{"compound": "amorphous phase of HfAl2O5", "system": "one He atom, min.-energy site, 1 cell, d(center–nearest atom) = 2.44 Å in pristine glass, min. contact d(He···O) = 2.51 Å", "method": "r²SCAN on r²SCAN+rVV10 geometries", "remark": "not checked against measurements; a learned potential made the glass", "solution energy E_sol (gas-phase reference, negative = bound) [eV]": 0.20}
{"compound": "an extra Na atom in amorphous Si2N2O", "system": "charge +1, Fermi level at mid-gap, mean over cells' lowest sites", "method": "r2SCAN", "remark": "not checked against measurements; a learned potential made the glass; the guest binds to a flaw of the glass in some cells", "solution energy referenced to bulk Na [eV]": -1.35, "solution energy referenced to the isolated Na atom [eV]": -2.43}
{"compound": "tetragonal copper dialuminide", "space_group": "I4/mcm", "system": "Sn_Al", "method": "optB86b-vdW on r²SCAN geometries", "remark": "not checked against measurements", "heat of solution of tin (references: bulk Sn and bulk Al) [eV]": 0.57}
{"compound": "interstitial Ru in borosilicate glass at 4 B : 15 Si", "system": "net charge -1, Fermi energy at midgap, cell average over ground-state sites", "method": "HSE06 on r²SCAN geometries", "remark": "not checked against measurements; the glass is a bond-switching model", "solution energy referenced to the isolated Ru atom [eV]": 1.01}
{"compound": "Si32C16O48H32 model of organosilicate glass (SiCOH) in which one bridge in four is CH2", "system": "one Cl2 molecule, min.-energy site, 1 cell, d(center–nearest atom) = 2.84 Å in pristine glass, min. contact d(Cl···O) = 2.66 Å", "method": "rev-vdW-DF2 on r²SCAN+rVV10 geometries", "remark": "not checked against measurements; the glass is a bond-switching model; for the intact gas, which may also react with the glass", "solution energy E_sol (gas-phase reference, negative = bound) [eV]": -0.50}
{"compound": "cubic rhodium", "space_group": "Fm-3m", "system": "H_i, most stable position, H coordination: 6 Rh, H source: H2(g)", "method": "PBEsol on rescaled r²SCAN geometries", "heat of solution without zero-point correction [eV]": 0.07, "ZPE-corrected solution energy (ZPE from r2SCAN) [eV]": 0.06}
{"compound": "amorphous phase of Si3N4", "system": "one N2 molecule, lowest-energy site in one cell, centered 2.63 Å from the nearest atom of the pristine glass, shortest N–N contact 2.55 Å", "method": "PBE0-D3(BJ) on r²SCAN+rVV10 geometries", "remark": "not checked against measurements; a learned potential made the glass; for the intact gas, which may also react with the glass", "solution energy E_sol (gas-phase reference, negative = bound) [eV]": 0.96}
{"compound": "interstitial Cu in OH-containing a-SiO2 at one OH group per six Si", "system": "net charge +2, Fermi energy at midgap, cell average over ground-state sites", "method": "r2SCAN", "remark": "not checked against measurements; the glass is a bond-switching model", "solution energy referenced to bulk Cu [eV]": 4.25, "solution energy referenced to the isolated Cu atom [eV]": 0.35}
{"compound": "an extra In atom in amorphous SiO2", "system": "charge +3, Fermi level at mid-gap, mean over cells' lowest sites", "method": "DD-PBE0 on r²SCAN geometries", "remark": "not checked against measurements; a learned potential made the glass", "solution energy referenced to the isolated In atom [eV]": 2.68}
{"compound": "cubic ruthenium aluminide", "space_group": "Pm-3m", "system": "Au_Al", "method": "optB86b-vdW on r²SCAN geometries", "remark": "not checked against measurements", "heat of solution of gold (references: bulk Au and bulk Al) [eV]": 2.65}
{"compound": "amorphous hydrogenated silicon carbonitride (a-SiCN:H) containing 21 at.% hydrogen (Si46N32C26H28 model)", "system": "one Ne atom, min.-energy site, 1 cell, d(center–nearest atom) = 2.34 Å in pristine glass, min. contact d(Ne···H) = 2.35 Å", "method": "r²SCAN+rVV10", "remark": "not checked against measurements; the glass is a bond-switching model; bonds of the glass change; counted from a lower form of the glass", "solution energy E_sol (gas-phase reference, negative = bound) [eV]": -0.15, "ZPE term in the dissolution energy [eV]": 0.01}
{"compound": "cubic nickel monoaluminide", "space_group": "Pm-3m", "system": "V_Ni–N complex, N adjacent to 1 Ni and 4 Al, including the cost of creating the Ni vacancy, relative to gas-phase N2 and pure nickel", "method": "r²SCAN+rVV10 on rescaled r²SCAN geometries", "remark": "not checked against measurements", "heat of solution without zero-point correction [eV]": 1.49, "ZPE-corrected solution energy (ZPE from r2SCAN) [eV]": 1.51}